* Zr$_{2}$Ge (100) (I4/mmm), 7.8 Å thick layer: optPBE-vdW workfunction 3.75 eV
* Sn$_{2}$RuY (001) (Cmcm), 11.0 Å thick layer: MS0 workfunction 4.05 eV